Calculations on a Ga atom (bonded to 4 O at 1.83 to 1.94 Å) in amorphous InGaZnO4 of low density (5.53 g/cm³) (defect-free, quenched sample 3) with LAK on r2SCAN geometries (remark: such values missed their lab check; a learned potential made the glass) yield a quadrupole coupling C_Q of ⁷¹Ga of 22.7 MHz.